Simulation summary

the gas-phase ion-pair dissociation e⁻ + RhI$_3$ → RhI$_2$⁺ (rearranged) + I⁻ + e⁻ was studied in PBE0-D3(BJ)//ωB97X-D3(BJ) (remark: not checked against measurements; a ground state's spin is unsure), where its reaction threshold energy from thermochemistry at 0 K equals 7.38 eV.
Within r²SCAN + T-matrix and Boltzmann transport, Co on B's site in BN [F-43m] (charge -1, 3 unpaired electrons, no free-carrier scattering, 1e20 defects/cm³) (remark: this method missed its lab check on dopants that give free carriers; leaves out scattering by the defect's spin or reorientation) is found to have a mean phonon-defect scattering rate at 3 THz (mass perturbation only) of 0.40 ns⁻¹, a mean phonon-defect scattering rate at 4 THz (mass perturbation only) of 1.5 ns⁻¹, a mean phonon-defect scattering rate at 6 THz (mass perturbation only) of 15 ns⁻¹, a mean phonon-defect scattering rate at 8 THz (mass perturbation only) of 160 ns⁻¹, a mean phonon-defect scattering rate at 12 THz (mass perturbation only) of 140 ns⁻¹ and a mean phonon-defect scattering rate at 16 THz (mass perturbation only) of 68 ns⁻¹.
The reaction O-H* + Mo(cht)(CO)3 → O-Mo(CO)3(cht·H)* (Mo(cht)(CO)3 = tricarbonyl(cycloheptatriene)molybdenum) on (0001) surface of β-Si$_3$N$_4$ with 6.0 OH and 6.0 NH groups per square nanometre (A = 1.50 nm², P = 10 Pa) was studied in transition-state theory on r²SCAN+rVV10 (remark: this method missed its lab check on sticking probabilities; the slab has a lower form; with estimated vibrations), where its Arrhenius activation energy of the surface reaction starting from the adsorbed state at 250 °C equals 1.17 eV, its log10 of the attempt frequency for reaction from the adsorbed state in s⁻¹ at 250 °C equals 11.6, its base-10 logarithm of the unimolecular rate constant from the adsorbed state in s⁻¹ at 250 °C equals 0.4, its log10 of the reverse rate constant in s⁻¹ at 250 °C equals 3.5 and its log10 of the site-normalised forward rate (s⁻¹) at 250 °C, reverse step neglected equals -6.7.
Within rev-vdW-DF2//r²SCAN+rVV10, NbCl$_5$/Si(100)-(2×1) with OH and H on opposite ends of each dimer and every OH on the same side of the row (not dissociated, surface concentration 0.85E14 cm-2) (remark: not checked against measurements) is found to have an adsorption energy, defined as E(adsorbate/surface) − E(surface) − E(free adsorbate) of -1.28 eV.
Within PBEsol on HSE06 geometries, a Zn$_{\mathrm{Si}}$ center in 4H-CSi (4H polytype, charge +1, spin 3/2, on the hexagonal site of Si, about C3v symmetry, nucleus: Si with 4 C at 1.87 to 1.89 Å, 1.87 Å from the atom with the most spin, mean of 6 alike) is found to have a ∫(ρ↑ − ρ↓) dV over the atom's Voronoi cell of 0.013 electrons.
A Zn atom (neighbours O at 1.93, 1.94, 2.04 and 2.08 Å; nearest metal Zn at 2.90 Å; 2.61 Å from the defect) at interstitial H (charge +1; as a hydroxyl; nearest metals Zn at 2.3 Å, Ga at 2.5 Å, Zn at 2.6 Å, Ga at 2.7 Å and Zn at 3.4 Å) in amorphous InGaZnO$_4$ (a-InGaZnO$_4$) was studied in r2SCAN meta-GGA (remark: such values missed their lab check; a learned potential made the glass), where its ⁶⁷Zn NQCC (C_Q) equals -31.2 MHz and its quadrupole asymmetry parameter η equals 0.22.
Within transition-state theory on rev-vdW-DF2//r²SCAN+rVV10, the reaction O-H* + MoCl5 → O-MoCl4* + HCl at a full inhibitor layer of hexanethiol (bound by HexSH + OH* → C6H13S* + H2O; 4.5 per nm²), less one molecule per cell, on non-crystalline Al$_2$O$_3$ with 7.2 surface OH groups per square nanometer (A = 1.11 nm², P = 10 Pa) (remark: not checked against measurements; one patch of a glass that a learned potential made; the slab has a lower form; with estimated vibrations) is found to have a log10 of the net rate per site in s⁻¹ at 250 °C, ignoring competing reactions of -10.5, a log10 of the net rate per site in s⁻¹ at 400 °C, ignoring competing reactions of -8.7 and a log10 of the net rate per site in s⁻¹ at 550 °C, ignoring competing reactions of -7.5.
the gas-phase ion-pair formation e⁻ + BMe(NMe2) → BMe⁺ + NMe2⁻ + e⁻ was studied in B2GP-PLYP-D3(BJ)//ωB97X-D3(BJ) (remark: not checked against measurements), where its reaction threshold energy from thermochemistry at 0 K equals 12.36 eV.
Diethylzinc adsorbed on clean TiN (100) facet (1.16 nm² supercell) was studied in r²SCAN+rVV10, where its shortest distance from the molecule's Zn to the surface's N equals 2.07 Å, its relative lengthening of the molecule's most elongated Zn-C bond upon adsorption equals 4 % and its q$_{Bader}$ of the adsorbed molecule equals -0.17 e.
Within r2SCAN meta-GGA, the O primary knock-on atom (PKA) in HfO$_2$ (monoclinic baddeleyite structure, axes a < b < c, β = 99°, bonded to 4 Hf, 192-atom cell at 0 K, kicked about 3° off the line of one of its bonds, towards that neighbour, 3° from pointing at a bonded neighbour, 53° from the c axis, on a line that passes 0.1 Å from the Hf atom 2.1 Å ahead, one trajectory after a recoil of 35.7 eV) (remark: not checked against measurements; the pseudopotentials are a few % off in the closest collision) is found to have a max. PE over trajectory frames (perfect lattice taken as zero) of 32.70 eV.
Within ωB97M-V/SMD//B3LYP-D4, Si–N bond cleavage in the silicon oxynitride cluster model Si(OSiH$_3$)$_2$(NH$_2$)-NHSiH$_3$ by OH⁻ in aqueous solution (plus 3 explicit H2O, etchant conc. 1 M, proceeding associatively) (remark: this method missed its lab check) is found to have a ΔG$_{RC}$ relative to isolated reactants (T = 25 °C) of 32.7 kJ/mol, a G(TS1) − G(separated reactants) for Si–O formation at 25 °C of 48.4 kJ/mol, a ΔG of the first intermediate (adduct) vs. separated reactants at 25 °C of 9.8 kJ/mol, a Gibbs free energy of the second transition state (H transfer) relative to the separated reactants at 25 °C of 44.2 kJ/mol, a free energy of intermediate 2 (an adduct) with respect to the isolated reactants at 25 °C of 37.4 kJ/mol and a free energy of the third transition state (Si-N bond breaking) with respect to the isolated reactants at 25 °C of 38.7 kJ/mol.
Within HSE06 on r²SCAN geometries, an O atom (bonded to 1 In, 1 Ga and 1 Zn; 3.70 Å from the defect) at an O vacancy holding two H (charge 0; as two H on metals; the missing O was bonded to 1 Ga and 2 Zn; nearest metals Zn at 1.8 Å, Zn at 1.9 Å, Ga at 2.4 Å, Zn at 3.3 Å and Ga at 3.3 Å) in a-InGaZnO (In:Ga:Zn = 1:1:4) (remark: such values missed their lab check; a learned potential made the glass) is found to have a ¹⁷O quadrupolar coupling constant C_Q of 5.28 MHz.